r2SCAN+rVV10 run on Ibam SiSe2(110) on Pnma CsPbBr3(010) finished: W_sep = 0.23 J/m², smallest cross-interface atomic separation = 3.45 Å, interfacial dipole energy = -0.40 eV